- Fe4Pd5 [I4/mmm], (100) surface, 8.0 Å thick: hybrid DFT (HSE06) mean density of states in a window of roughly ±0.2 eV centred on E_F 0.411 states/eV per atom, DOS spin polarization near E_F -48.72 %, largest local spin magnetic moment μ_spin 3.521 μ_B
- CuGeP2, (110) film, about 8 Å thick (on the ordered crystal's own axes), with Sb for the outermost P: DFT (LDA) mean density of states in a window of roughly ±0.2 eV centred on E_F 0.257 states/eV per atom
- Hf2AsP [P63/mmc]: WC mean density of states in a window of roughly ±0.2 eV centred on E_F 0.228 states/eV per atom
- Ni8In [I4/mmm]: DFT-PBEsol mean density of states in a window of roughly ±0.2 eV centred on E_F 1.578 states/eV per atom, DOS spin polarization near E_F -67.80 %, largest local spin magnetic moment μ_spin 0.492 μ_B
- Ti4Nb2Mo [P-1]: DFT (r2SCAN) mean density of states in a window of roughly ±0.2 eV centred on E_F 1.228 states/eV per atom
- Zn2Al7 [P-31m], (10-10) surface, 16.9 Å thick: r2SCAN+D3(BJ) (remark: doubtful) mean density of states in a window of roughly ±0.2 eV centred on E_F 0.362 states/eV per atom
- Ti2GaC MAX phase [P63/mmc], (10-10) surface, 10.5 Å film: HSEsol mean density of states in a window of roughly ±0.2 eV centred on E_F 0.357 states/eV per atom
- Hf6In2N [P-3m1], (0001) surface, 10.2 Å thick: rev-vdW-DF2 mean density of states in a window of roughly ±0.2 eV centred on E_F 1.231 states/eV per atom
- ZrNiAl-type GdPdAl: DFT-PBEsol mean density of states in a window of roughly ±0.2 eV centred on E_F 0.715 states/eV per atom, DOS spin polarization near E_F -4.26 %, largest local spin magnetic moment μ_spin 7.011 μ_B
- W5Ag [Cmmm], (100) surface, 9.1 Å thick: DFT (r2SCAN) mean density of states in a window of roughly ±0.2 eV centred on E_F 0.930 states/eV per atom
- SrZnGa [P6_3/mmc], (11-20) surface, 4.5 Å thick: DFT (r2SCAN) (remark: doubtful) mean density of states in a window of roughly ±0.2 eV centred on E_F 0.867 states/eV per atom
- Sc5ZrP6 [C2/m], (010) surface, 11.1 Å film: hybrid DFT (HSE06) mean density of states in a window of roughly ±0.2 eV centred on E_F 0.186 states/eV per atom
- Pd2Te3, slab cut parallel to the (10-10) plane, ca. 11 Å thick, outermost tellurium exchanged for sulfur: DFT-PBEsol mean density of states in a window of roughly ±0.2 eV centred on E_F 0.463 states/eV per atom
- NdAl2Ge2 [P-3m1]: PBEsol+SOC mean density of states in a window of roughly ±0.2 eV centred on E_F 1.290 states/eV per atom, largest local spin magnetic moment μ_spin 3.120 μ_B, maximum absolute m_orb over all atomic sites 2.412 μ_B
- V4Pt5Au [P4/mmm], (110) surface, 7.6 Å thick: WC mean density of states in a window of roughly ±0.2 eV centred on E_F 1.239 states/eV per atom
- FeCo8 [I4/mmm], (100) surface, 11.1 Å thick: DFT-PBEsol mean density of states in a window of roughly ±0.2 eV centred on E_F 1.133 states/eV per atom, DOS spin polarization near E_F -67.47 %, largest local spin magnetic moment μ_spin 2.570 μ_B
- RhNi2Te6 [P-31m], (10-10) surface, 11.6 Å film: hybrid DFT (HSE06) (remark: doubtful: the cells may differ in a second way, such as a distortion that only some of them made, so their differences needn't come from the stated change) mean density of states in a window of roughly ±0.2 eV centred on E_F 0.291 states/eV per atom
- Ti3ZnAl2 [P4/mmm]: vdW-DF-cx mean density of states in a window of roughly ±0.2 eV centred on E_F 0.932 states/eV per atom
- Sr2Pt3Zn6 [P-62m], (10-10) surface, 6.7 Å film: DFT-PBEsol (remark: doubtful) mean density of states in a window of roughly ±0.2 eV centred on E_F 0.432 states/eV per atom
- WRuNiSi3 [R3m], (11-20) surface, 3.9 Å film: BEEF-vdW mean density of states in a window of roughly ±0.2 eV centred on E_F 0.769 states/eV per atom
- YCu4P2 [P4_2/mnm], (001) surface, 9.4 Å thick: r2SCAN+SOC mean density of states in a window of roughly ±0.2 eV centred on E_F 0.337 states/eV per atom
- Ta2MnFe [P4/mmm]: DFT (r2SCAN) mean density of states in a window of roughly ±0.2 eV centred on E_F 0.579 states/eV per atom, avg. Fermi velocity v_F 3.702 10⁵ m/s, DOS spin polarization near E_F 59.76 %, largest local spin magnetic moment μ_spin 1.511 μ_B
- RhCu5 [R32], (10-10) surface, 3.8 Å film: r2SCAN+SOC mean density of states in a window of roughly ±0.2 eV centred on E_F 0.636 states/eV per atom
- Ti2TaRu3 [Cmmm]: GAM mean density of states in a window of roughly ±0.2 eV centred on E_F 0.543 states/eV per atom